r²SCAN+rVV10 run on LiTl3Np2Te6 (C2/m) finished: E(VB) − E(VB−1) in the spin channel of the valence-band maximum = 0.18 eV
r²SCAN+rVV10 run on C10H22O2 (P2_1/c) finished: electron DOS effective mass = 4.4 m₀, effective density of states at the conduction band edge at room temperature = 2.3e+20 cm⁻³, energy separation to the next conduction band = 0.00 eV, hole effective mass mh* = 8.7 m₀, hole density-of-states effective mass = 7.0 m₀, 300 K effective density of valence-band states NV = 4.7e+20 cm⁻³
DFT-r2SCAN run on LiAcNH (P4/nmm) finished: Pugh ratio (K/G) = 1.53, longitudinal elastic wave velocity (vl) = 4.26 km s⁻¹, speed of sound (transverse waves) = 2.52 km s⁻¹, average sound velocity = 2.79 km s⁻¹, Debye temperature (ΘD) = 341 K, minimum lattice contribution to the thermal conductivity = 0.87 W/m-K
r²SCAN+rVV10 run on La6As5Te (C2/m) finished: density of states at the Fermi energy = 0.21 per eV per atom